crystal & symmetry & theory & valence spin splitting [meV] & valence spin splitting coefficient α [eV Å] & conduction spin splitting [meV] & conduction spin splitting coefficient α [eV Å] \\
\hline
CsTlSeO$_{3}$ & P-3m1 & r2SCAN+SOC & 0.00 & 0.00 & 0.00 & 0.00 \\